Computed values

La₆In₂CO [No. 123], chlorine substituting for oxygen, 1 in 4
functional: SevenNet-l3i5 (machine-learned potential)
energy of substitution: 2.5 eV

WMoSeTe₃ [No. 156], iodine substituting for tellurium (site 2 of 3), 1 in 12
functional: rev-vdW-DF2
energy of substitution: 0.7 eV

Ge₃Si₃N₈ [No. 6], carbon substituting for nitrogen (site 6 of 8), 1 in 16
functional: PBE
energy of substitution: 2.9 eV

zinc-blende aluminum phosphide, arsenic substituting for phosphorus, 1 in 16
functional: SevenNet-l3i5 (machine-learned potential)
energy of substitution: 0.3 eV

VNb₂CN₂ [No. 187], bismuth substituting for vanadium, 1 in 4
functional: r2SCAN
energy of substitution: 7.4 eV

chalcopyrite CuBS₂, beryllium substituting for boron, 1 in 8
functional: r2SCAN
energy of substitution: -1.2 eV

CuAl5 [Cmmm], Co substituting for Cu, 1 in 6
functional: MACE-MPA-0 (machine-learned potential)
energy of substitution: -0.6 eV

CdS [P63mc], Se substituting for S (site 2 of 4), 1 in 24
functional: PBE
energy of substitution: 0.1 eV

Li₂SrGeS₄ [No. 121], bismuth substituting for germanium, under +0.8% of biaxial strain in the (001) plane, 1 in 4
functional: LDA
energy of substitution: 2.2 eV

GaAlAsSb [No. 156], cadmium substituting for aluminum, 1 in 9
functional: SCAN
remark: doubtful: it includes the strain energy of another functional's geometry
energy of substitution: 1.0 eV

Ge9Si [I-4m2], Al substituting for Ge (site 2 of 5), 1 in 27
functional: PET-OMat-S (machine-learned potential)
energy of substitution: 0.3 eV

Mo₂S₂SeTe [No. 156], phosphorus substituting for selenium, 1 in 4
functional: r2SCAN+D3(BJ)
energy of substitution: 1.1 eV

HfZrTiN₃ [No. 156], carbon substituting for nitrogen (next to 3 Ti and 3 Zr), 1 in 12
functional: PBEsol
energy of substitution: 1.8 eV

InAl₃C₃ [No. 187], phosphorus substituting for carbon (4-fold site), 1 in 12
functional: PBEsol
energy of substitution: -1.7 eV

HfTaTe4 [P-3m1], Bi substituting for Hf, 1 in 4
functional: MACE-MPA-0 (machine-learned potential)
remark: doubtful: it includes the strain energy of another functional's geometry
energy of substitution: 3.0 eV

InGa3Se4 [P3m1], Bi substituting for Se (site 3 of 4), 1 in 16
functional: PBE+rVV10L
remark: doubtful: it includes the strain energy of another functional's geometry
energy of substitution: 2.0 eV

hcp cadmium [No. 194], substitutional indium atom, 1 in 36
functional: WC
remark: doubtful: it includes the strain energy of another functional's geometry
energy of substitution: 0.3 eV

Rb₂BrI [No. 123], sulfur substituting for iodine, 1 in 8
functional: MACE-MPA-0+D3(BJ) (machine-learned potential)
energy of substitution: 2.0 eV

T2-MgAl₂C₂, tin substituting for aluminum, 1 in 12
functional: SevenNet-0+D3(BJ) (machine-learned potential)
energy of substitution: 2.2 eV

SiGe [No. 1], carbon substituting for germanium (site 4 of 4), 1 in 16
functional: PET-OMAD-S (machine-learned potential)
energy of substitution: 1.3 eV

HgZnSe₂ [No. 156], antimony substituting for selenium (next to 3 Hg and 1 Zn), 1 in 16
functional: PBEsol
energy of substitution: 1.4 eV

CdSn₅O₆ [No. 25], sulfur substituting for oxygen (site 1 of 4), 1 in 12
functional: r2SCAN+rVV10
remark: doubtful: it includes the strain energy of another functional's geometry
energy of substitution: 2.6 eV

FeCoGaAl [No. 99], zinc substituting for gallium, 1 in 8
functional: MACE-MPA-0 (machine-learned potential)
energy of substitution: 0.5 eV

CdMnSe₂ [No. 8], sulfur substituting for selenium (next to 3 Cd and 1 Mn), 1 in 16
functional: r2SCAN
energy of substitution: -0.2 eV